hexagonal Hf3Sn in P6_3/mmc, hexagonal
functional: r2SCAN meta-GGA
mean atomic volume: 21 Å3/atom

monoclinic Ti4IrIn in C2/m, monoclinic
functional: r2SCAN meta-GGA
imaginary part of the interband dielectric function at 3 eV: 15
imaginary part of the interband dielectric function at 5 eV: 9.7

K2CaNpSe4 in P2/m
functional: r2SCAN+rVV10
effective mass of holes in the b direction: 0.59 m0
hole mass along the a-axis: 3.1 m0
hole effective mass perpendicular to the ab plane: 10 m0

monoclinic CaCoO3 in P2_1/m, monoclinic
functional: r2SCAN+U
mean local plus induced spin moment per Co atom: 1 μB